With PBEsol, we obtain for rock-salt indium monoarsenide (001) [Fm-3m, #225] (slab thickness = 11.3 Å) a WF of 4.56 eV. When InAs (phase not stated) is measured, the work function is 4.5 eV (2e+17 carriers per cm³, 4 K, electron field emission).

With MS-PBEl, we obtain for the (001) surface of Ni3Si4 [C2/m] (9.0 Å film) a WF of 4.31 eV.

Calculations on Au6GeBi2 (0001) [P-3m1, #164] (slab thickness = 12.3 Å) with HSE06 yield a WF of 4.46 eV.

Calculations on Ti5NbRu6 (001) [Immm, #71] (slab thickness = 6.5 Å) with PBEsol yield a WF of 4.63 eV.

Calculations on Ti4InGeN2 (11-20) [P-6m2, #187] (slab thickness = 4.5 Å) with PBEsol yield a WF of 3.54 eV.

Calculations on neutral antisite S on the Se sublattice in a sheet of NbWS3Se (36-atom host supercell) with rev-vdW-DF2 (remark: doubtful) yield a WF of 5.99 eV.

Calculations on Mg4IrPtAl2 (11-20) [P-6m2, #187] (slab thickness = 6.5 Å) with HSE06 yield a WF of 4.03 eV.

Calculations on the (101) surface of AuAl [I4/mcm] (10.5 Å film) with r²SCAN+SOC yield a WF of 4.22 eV.

With HSE06, we obtain for L12 MnNi3 (311) (slab thickness = 5.3 Å) a WF of 4.21 eV.

With r²SCAN+D4, we obtain for CaAuIn (100) [Pnma, #62] (slab thickness = 3.6 Å) a WF of 2.86 eV.

With HSE06, we obtain for the (110) surface of TiRhCoZn [F-43m] (6.2 Å film) a WF of 4.27 eV.

With r2SCAN, we obtain for a (0001) slab of Sc6Sn2O (film thickness ~10 Å, plane indexed on the ordered lattice) a WF of 3.82 eV.